First-principles data

According to revPBE+D3(BJ), Ba2SbI (P4/mmm) (+2.4% biaxial strain in the (001) plane) has an atomic volume of 45.7 A^3/atom. According to PET-MAD-S 1.6 (machine-learned potential), orthorhombic PbSn2In3Li2 (Pmmm, orthorhombic) has an atomic volume of 24.2 A^3/atom. At the LAK level, trigonal HfSi2C3 (P3m1, trigonal) shows an atomic volume of 12.9 A^3/atom. According to DFT-r2SCAN, Ge4SSe7 (C2) has an atomic volume of 27.7 A^3/atom. At the DFT-r2SCAN level, HfZr2TiN4 (Pmm2) (+2% uniaxial strain along [100]) shows an atomic volume of 11.5 A^3/atom. At the DFT-r2SCAN level, Ba4Ti3O10 (Cmce) shows an atomic volume of 13.9 A^3/atom. According to DFT-PBEsol, trigonal NbZr2N3 (P-3m1, trigonal) (-2% (0001) biaxial strain) has an atomic volume of 11.1 A^3/atom. At the SevenNet-0 (machine-learned potential) level, Li2VAlO4 (P2/m) shows an atomic volume of 9.0 A^3/atom.